First-principles data

formula  system  functional  Q_Bader(Lu), mean [e]  Q_Bader(Zr), mean [e]  Q_Bader(O), mean [e]
Lu-doped antipolar orthorhombic Pbca ZrO2 with 6.25% Lu on the cation sites and 1.56% charge-compensating O vacancies on the O sites  epitaxially strained to the (111) plane of the polar phase at 0% biaxial strain, in its own lowest-energy orientation, single Zr30Lu2O63 SQS  r2SCAN+rVV10  2.20  2.69  -1.35